AlN₃O₃Si₃ in Amm2 was studied in r²SCAN, where its crystal density equals 3.11 g cm⁻³ and its cohesive energy equals 6.11 eV per atom.